compound	symmetry	theory	elastic constant (C11) [GPa]	elastic constant (C12) [GPa]	elastic constant (C13) [GPa]	elastic constant (C22) [GPa]	elastic constant (C23) [GPa]	elastic constant (C33) [GPa]
ordered TiSe1.5S0.5	Pm	r2SCAN+rVV10	125	27.7	11.6	124	12.0	39.0